Calculated properties

Compound, System, Functional, Remark, Result
low-density amorphous InGaZnO4 (5.53 g/cm³), "O atom (bonded to 1 In and 2 Ga; 3.46 Å from the defect) at an O vacancy (charge 0; the missing O was bonded to 1 Ga and 2 Zn; nearest metals Ga at 1.4 Å, Zn at 1.8 Å, Ga at 2.9 Å, Zn at 3.1 Å and Ga at 3.8 Å)", HSE06 on r2SCAN geometries, such values missed their lab check; a learned potential made the glass, nuclear quadrupole coupling constant C_Q of ¹⁷O 5.69 MHz
a-InGaZnO (In:Ga:Zn = 1:3:2), "O atom (bonded to 1 Ga and 2 Zn at 1.81 to 1.94 Å), undefected host, quenched structure no. 3", HSE06 on r2SCAN geometries, such values missed their lab check; a learned potential made the glass, nuclear quadrupole coupling constant C_Q of ¹⁷O 5.19 MHz
a-InGaZnO (In:Ga:Zn = 5:1:6), "O atom (of a hydroxyl; neighbours Zn at 2.05 Å (which has 4 O), Zn at 2.06 Å (5 O), In at 2.18 Å (6 O); H at 0.999 Å; 1.0 Å from the defect) at interstitial H (charge -1; as a hydroxyl; nearest metals Zn at 2.4 Å, Zn at 2.5 Å, Zn at 2.5 Å, Ga at 2.7 Å and In at 2.8 Å)", LAK on r2SCAN geometries, "such values missed their lab check; a learned potential made the glass; it may ionize in a larger cell; metals trap two of the electrons, and in HSE06 such forms are almost never as stable as charge +1; includes a lasting rearrangement of the glass", nuclear quadrupole coupling constant C_Q of ¹⁷O 3.85 MHz; EFG asymmetry parameter η 0.82
a-InGaZnO (In:Ga:Zn = 1:2:1), "O atom (bonded to 3 Ga and 1 Zn at 1.84 to 2.27 Å), undefected host, quenched structure no. 3", r2SCAN with semicore states, such values missed their lab check; a learned potential made the glass, nuclear quadrupole coupling constant C_Q of ¹⁷O 4.17 MHz